| formula | space group | system | observed | method | remark | result |
|---|---|---|---|---|---|---|
| BaSrTi2O6 | Cm | - | - | DFT-PBE | - | formation energy from the elements -3.13 eV atom⁻¹ |
| wurtzite InSb | - | - | InSb (F-43m): bulk modulus 46.6 GPa (293 K) | MACE-MPA-0+D3(BJ) (machine-learned potential) | - | bulk modulus B_0 44 GPa |
| IO3 | - | free-standing 2D crystal | - | DFT-r2SCAN | - | ionisation energy 8.51 eV |
| CoFe2 | Fmmm | -1% biaxial strain in the (001) plane | - | MACE-MPA-0 (machine-learned potential) | - | atomic volume 11.6 Å^3/atom |
| As3Ga2PSb2 | Cm | - | - | PBEsol+D3(BJ) | doubtful | DOS near E_F (about ±0.2 eV) 0.095 states/eV per atom |
| Al2SbP | R-3m | - | - | DFT-PBE | - | formation energy from the elements -0.14 eV atom⁻¹ |
| AlC2GeTi4 | P-6m2 | - | - | DFT (LDA) | - | atomic volume 13.0 Å^3/atom |
| Al2As3Ga2P | Cm | -1% [100] uniaxial strain | - | DFT-PBEsol | - | theoretical bandgap 0.94 eV |
| Hf2O8SiTi | I-4m2 | +1.2% [110] uniaxial strain | - | DFT-PBEsol | - | a-axis lattice constant 6.664 Å; c 6.134 Å; mass per unit volume 6.840 g/cc; avg. NN distance r_NN 1.778 Å; distance from hafnium to the furthest atom in its first coordination sphere 2.328 Å; avg. transverse strain ε_T -0.441 % |
| Ge8S3Se4Te | Pm | applied [001]–[010] shear of +3% | - | DFT (LDA) | - | conduction-band effective mass 0.23 m_e |
| ZrSnSe4 (zirconium tin selenide) | - | free-standing 2D crystal, same cell size and shape as ZrSnS4 | - | AM05 | - | DOS near E_F (about ±0.2 eV) 0.208 states/eV per atom |
| ordered Hf0.25Zr0.75Se2 | P-3m1 | +1.6% isotropic strain within the (0001) plane | - | PET-OMat-S+D3(BJ) (machine-learned potential) | - | softest optical mode frequency at q = 0 (negative if unstable) 62.59 cm-1 |